- adsorbate-free Ge(100) with buckled Ge-Ge dimers in a p(2×2) arrangement, surface Ge atom (bonded to 3 Ge, and to C of the adsorbate; 0.4 Å below the adsorbate-free surface's top heavy atom) beside intact adsorbed hexafluorobutadiene, coverage 0.78 per nm²: r2SCAN+rVV10 Ge-Ge bond length (min) 2.46 Å, maximum Ge–Ge bond length 2.60 Å, interatomic distance of the Ge-C bond (substrate to adsorbate) 2.05 Å